Crystal & System & Method & Remark & Equilibrium charge state with EF = E_VBM of Si0.25Ge0.75 [e] & Stable charge state for the Fermi level at the Si0.25Ge0.75 conduction band minimum [e] \\
\hline
near-interface V_Si at SiO2/relaxed Si0.25Ge0.75(001) & d_int = 8.0 Å in Si0.25Ge0.75 (interface #1), 1NN shell: 3 Ge, 1 Si & TASK & one site in one model; shallow levels aren't counted; includes a wider rearrangement of the stack & 0.00 & -3 \\